| Compound | Symmetry | System | Theory | Remark | Result |
|---|---|---|---|---|---|
| orthorhombic RuCo4NiCu2 | Immm, no. 71 | - | PBEsol | - | density of states within about 0.4 eV of the Fermi level 1.294 states/eV per atom; spin polarisation near the Fermi level -39.63 %; largest spin moment on one atom 1.446 μB |
| tetragonal ordered AlP0.25As0.75 | I-42m, no. 121 | neutral Al-on-P antisite defect (AlP), calculated in a cell of 64 atoms | DD-r2SCANH | - | net spin moment of the cell 2 μB; largest spin moment on one atom 0.216 μB |
| trigonal IrRhCoCu | P3m1, no. 156 | (11-20) surface plane, 6.6 Å thick film | r2SCAN | - | density of states within about 0.2 eV of the Fermi level 0.698 states/eV per atom; spin polarisation near the Fermi level -21.17 %; largest spin moment on one atom 2.290 μB |
| hexagonal TiNbCAs | P-6m2, no. 187 | P substitutional on As (PAs) (next to 6 Ti), 1 out of 8 | r2SCAN-L | - | density of states within about 0.4 eV of the Fermi level 0.324 states/eV per atom |
| monoclinic La2ZnRhO6 | P2_1/c, no. 14 | (010) surface plane, 8.5 Å thick film | HSE06 | - | net moment 0.10 μB/atom |
| tetragonal La6Ga2NO | I4/mmm, no. 139 | - | PBEsol | - | lattice constant a 7.024 Å; lattice constant c 9.936 Å |
| tetragonal ordered HfPdCuIn0.5Ga0.5 | P-4m2, no. 115 | neutral In-on-Ga antisite defect (InGa), 32-atom simulation cell, with respect to the elemental phases | PET-OMat-S (machine-learned potential) | - | defect formation energy 0.27 eV |
| monoclinic FePt2Ni8 | C2/m, no. 12 | - | MACE-MPA-0 (machine-learned potential) | - | lowest optical phonon at the zone centre (negative if imaginary) 99.23 cm⁻¹ |
| Li4Ba2Cd4Si3Ge | Cm | - | r2SCAN | - | density of states within about 0.4 eV of the Fermi level 0.221 states/eV per atom |
| tetragonal Cs2TaBrI5 | I4mm, no. 107 | Te substitutional on Br (TeBr), 1 out of 4 | PBEsol | - | density of states within about 0.4 eV of the Fermi level 0.626 states/eV per atom |
| hexagonal AuCoS2 | P6_3/mmc, no. 194 | (11-20) surface plane, 8.3 Å thick film | HSEsol | - | calculated smallest direct gap 1.199 eV |
| tetragonal HfTa5Mo4 | P4/mmm, no. 123 | (101) surface plane, 9.5 Å thick film | HSE06 | doubtful: it includes the strain energy of another functional's geometry | surface energy 3.01 J/m2 |
| monoclinic NdY3S6 | P2_1/m, no. 11 | (001) surface plane, 10.6 Å thick film | PBEsol | - | ionization energy 4.82 eV |
| rhombohedral SbInSeTe2 | R3m, no. 160 | two-dimensional crystal, 1L nanosheet | r2SCAN+D3(BJ) | - | cleavage energy 0.33 J/m2 |
| tetragonal Sc5Ru4Pt | P4/mmm, no. 123 | - | r2SCAN | - | volume 16.5 Å³/atom |
| Sc4ZnN3 | P63/mmc | - | optB88-vdW | - | density of states within about 0.4 eV of the Fermi level 0.409 states/eV per atom |
| orthorhombic AgCu6 | Immm, no. 71 | (110) surface plane, 8.4 Å thick film | HSE06 | - | work function 4.57 eV |
| rhombohedral Mg2InSbO6 | R3, no. 146 | Bi substitutional on Sb (BiSb), 25% Bi doping | HSE06 | - | lattice constant a 5.260 Å; lattice constant c 14.14 Å; mean distance from the doped site to its 6 nearest neighbours 2.086 Å; change in volume per atom 1.172 % |
| TaSe2 | - | two-dimensional crystal | r2SCAN | - | work function 5.55 eV |
| monoclinic Li5RuO4 | C2/m, no. 12 | - | SevenNet-0 (machine-learned potential) | - | energy of formation -1.59 eV/atom |
| cubic SrMg4La | F-43m, no. 216 | - | HSEsol | - | density of states within about 0.4 eV of the Fermi level 0.655 states/eV per atom |
| monoclinic MgSn5Te6 | C2/m, no. 12 | Au substitutional on Sn (AuSn) (site 2 of 3), 1 out of 15 | r2SCAN | - | substitution energy 1.00 eV |
| ScNi2P2 | P-3m1 | Zr substituting for Sc, 1 in 6 | optPBE-vdW | - | density of states within about 0.4 eV of the Fermi level 0.705 states/eV per atom |
| orthorhombic Ti5Mo3 | Pmm2, no. 25 | - | HSE06 | - | density of states within about 0.4 eV of the Fermi level 0.944 states/eV per atom |
| tetragonal Au2Cu | I4/mmm, no. 139 | Cd substitutional on Au (CdAu), 1 out of 18 | PBEsol | doubtful | substitution energy -0.21 eV |
| ZnSiO3 | Pnc2 | - | SevenNet-l3i5+D3(BJ) (machine-learned potential) | - | lowest optical phonon at the zone centre (negative if imaginary) 114.4 cm⁻¹ |
| ZrIr2Si | - | (001) film, about 10 Å thick (on the ordered crystal's own axes), with Co for the outermost Ir | MS-PBEl | - | net moment 0.18 μB/atom |
| orthorhombic TiSi6C7 | Imm2, no. 44 | - | v2-sregTM | - | calculated widest gap near the Fermi level 1.292 eV; calculated gap between filled and empty levels 1.292 eV |
| CsInBiH | P3m1 | (11-20) surface, 9.5 Å film | WC | - | calculated smallest direct gap 1.084 eV |
| orthorhombic SrIrIn2 | Cmcm, no. 63 | (001) surface plane, 8.0 Å thick film | PBEsol | - | density of states within about 0.2 eV of the Fermi level 0.484 states/eV per atom |
| monoclinic TiAg2Cu3Al4 | Cm, no. 8 | neutral Ag vacancy (VAg) (11-fold site), calculated in a cell of 30 atoms | PBEsol | - | mean outward shift of the defect site's first shell of neighbours -0.185 Å; largest shift of a host atom 0.827 Å |
| tetragonal Ba2Ag3Al4Sn | P-4m2, no. 115 | - | PBEsol | doubtful: it relaxed to a cell whose proportions differ from the given one's by over 8% | density of states within about 0.4 eV of the Fermi level 0.547 states/eV per atom |